DFT results

r2SCAN+rVV10 gives the beryllium telluride (110)/cubic zirconia(110) interface a work of separation per unit area of 0.897 J/m², a minimum distance across the interface d_min of 1.51 Å and an interface dipole of 1.83 eV.

r2SCAN+rVV10 with HSE06 band edges gives Fm-3m TiN(100) on Fm-3m CaSe(100) (remark: this method failed a lab check: a barrier's change between two metals on one substrate) an n-type barrier height of 0.216 eV and a p-type barrier height of 2.63 eV.

r2SCAN+rVV10 gives 2L-NbS2 (remark: this method failed a lab check: work of separation) a separation energy per unit area of 0.367 J/m².

r2SCAN+rVV10 predicts that the Mo2GaC(0001)/boron carbide (010) interface has a minimum distance across the interface d_min of 2.00 Å and an interface dipole of 0.180 eV.

r2SCAN+rVV10 predicts that the KPrS2(10-14)/germanium monosulfide (100) interface, fit 2 has a work of separation per unit area of 0.499 J/m², a minimum distance across the interface d_min of 2.51 Å and an interface dipole of -0.767 eV.

r2SCAN+rVV10 predicts that Fddd TiSi2(010) on Im-3m Cs(110) has a work of separation per unit area of 0.849 J/m², a minimum distance across the interface d_min of 3.45 Å and a ΔΦ (TiSi2 relative to Cs) of 2.11 eV.

r2SCAN+rVV10 with HSE06 band edges predicts that the bismuth(0001)/single-layer phosphorene contact (remark: this method failed a lab check: a barrier's change between two contacts, against spectra) has an n-type barrier height of 0.501 eV and a p-type barrier height of 1.02 eV.

DFT-HSE06 gives Cs2GeO2Se (P-1) a calculated bandgap energy of 3.8 eV.

r2SCAN+rVV10 with HSE06 band edges gives I4/mmm RbAgO(110) on P4/nmm PrOI(001) (remark: 4f levels left out) an E_v(RbAgO) - E_v(PrOI) of 2.69 eV and an E_c(RbAgO) - E_c(PrOI) of 1.25 eV.

HSE06 with spin–orbit coupling gives AlAs/In0.8125Al0.1875As on In0.9375Al0.0625P(001) an E_c(In0.8125Al0.1875As) - E_c(AlAs) of -0.520 eV, an E_v(AlAs) - E_v(In0.8125Al0.1875As) of -0.403 eV, a calculated bandgap of AlAs of 1.68 eV and a calculated bandgap of In0.8125Al0.1875As of 0.757 eV.

r2SCAN+rVV10 with HSE06 band edges gives I4/m XeIF7(112) on F-43m CdS(110) an E_v(XeIF7) - E_v(CdS) of -2.92 eV and an E_c(XeIF7) - E_c(CdS) of -0.336 eV.

r2SCAN+rVV10 predicts that the V3B2(100)/SnF3(110) interface (remark: this method failed a lab check: work of separation) has a work of separation per unit area of 2.47 J/m².

r2SCAN+rVV10 with HSE06 band edges gives SrP(10-10) on top of boron arsenide (110) an E_v(SrP) - E_v(BAs) of -0.290 eV and an E_c(SrP) - E_c(BAs) of -0.908 eV.

r2SCAN+rVV10 predicts that monolayer MoSi2N4 on Al(100) has an unrelaxed W_sep of 0.282 J/m², a vertical separation d_z at the interface of 3.63 Å, a WF of the contact of 4.47 eV and a change in vacuum level upon adsorption of the 2D material of -0.290 eV.

r2SCAN+rVV10 predicts that the sodium(100)/silver gallium sulfide (101) interface (remark: this method failed a lab check: work of separation) has a work of separation per unit area of 1.32 J/m².

HSE06 with spin-orbit coupling gives Bi2Pt2O7 (Fd-3m) a minimum direct gap minus fundamental gap from HSE06 with spin-orbit coupling of 0.10 eV and a decrease in the HSE06 bandgap on including SOC of 0.27 eV.

r2SCAN+rVV10 gives the barium triselenide (101)/magnesium iodide (0001) interface a work of separation per unit area of 0.225 J/m², a minimum distance across the interface d_min of 3.46 Å and an interface dipole of 0.194 eV.

r2SCAN+rVV10 predicts that the zinc telluride (100)/OsAl2(001) interface has a work of separation per unit area of 1.36 J/m², a minimum distance across the interface d_min of 2.69 Å and an interface dipole of 0.973 eV.

r2SCAN+rVV10 gives Pmmn TaNi3(010) on Im-3m W(110) a work of separation per unit area of 5.43 J/m², a minimum distance across the interface d_min of 2.28 Å and a ΔΦ (TaNi3 relative to W) of -0.226 eV.

r2SCAN+rVV10 with HSE06 band edges gives Si2CN4(100) on top of Sr4P2O(001) an E_v(Si2CN4) - E_v(Sr4P2O) of -3.16 eV and an E_c(Si2CN4) - E_c(Sr4P2O) of 0.705 eV.

r2SCAN+rVV10 gives Ag(111) on TaN-ended Ta2N(11−21) (ε-Fe2N structure) an interface separation energy of 2.52 J/m², an interfacial work of adhesion (bounded above by 2γ of the metal) of 2.48 J/m², an angle of contact of 0 degrees and a film–substrate separation of 2.37 Å.

r2SCAN+rVV10 predicts that the zirconium nitride (100)/Ca3GeO(121) interface has a minimum distance across the interface d_min of 2.49 Å and an interface dipole of 0.107 eV.

r2SCAN+rVV10 predicts that the nickel(111)/tantalum digermanide (0001) interface has a work of separation per unit area of 3.89 J/m², a minimum distance across the interface d_min of 2.25 Å and a ΔΦ (Ni relative to TaGe2) of 0.413 eV.

r2SCAN+rVV10 gives Pnma MoO3(100) on Pm-3m KMgH3(110) a work of separation per unit area of 1.57 J/m², a minimum distance across the interface d_min of 1.81 Å and an interface dipole of 3.69 eV.

r2SCAN+rVV10 with HSE06 band edges gives CaZnF4(001) on top of CZTS(100) an E_v(CaZnF4) - E_v(Cu2ZnSnS4) of -4.75 eV and an E_c(CaZnF4) - E_c(Cu2ZnSnS4) of 1.74 eV.

r2SCAN+rVV10 gives the molybdenum(100)/δ-NbN(100) interface a work of separation per unit area of 5.85 J/m², a minimum distance across the interface d_min of 2.12 Å and a ΔΦ (Mo relative to NbN) of 0.621 eV.

r2SCAN+rVV10 with HSE06 band edges predicts that hexagonal cadmium selenide (10-10) on top of cubic germanium telluride (100), fit 2 has an E_v(CdSe) - E_v(GeTe) of -1.64 eV and an E_c(CdSe) - E_c(GeTe) of -0.466 eV.

DFT-r2SCAN predicts that an amorphous SiO2–HfO2 dielectric stack incorporating a layer of Gd–Ti–O with cation fractions of 75% Gd and 25% Ti (remark: a learned potential made the glass) has a threshold voltage shift of -0.466 V, a thickness increment Δt of 2.58 Å and an energy per cation with respect to the bulk crystalline oxide of -0.124 eV.

r2SCAN+rVV10 predicts that Im-3m V(110) on F-43m CuBr(100) (remark: this method failed a lab check: work of separation) has a work of separation per unit area of 2.36 J/m².

r2SCAN+rVV10 gives the cubic carbon(111)/indium phosphide (111)B interface, fit 3 a minimum distance across the interface d_min of 1.87 Å.

r2SCAN+rVV10 with HSE06 band edges predicts that ScAl3C3(0001) on top of copper indium diselenide (101) has an E_v(ScAl3C3) - E_v(CuInSe2) of 1.29 eV and an E_c(ScAl3C3) - E_c(CuInSe2) of 1.27 eV.

DFT-r2SCAN gives Rh3Mg on amorphous HfO2 (remark: a learned potential made the glass) a vacuum WF of the gate electrode with the dielectric removed of 3.71 eV and a rigid work of separation of 2.53 J/m².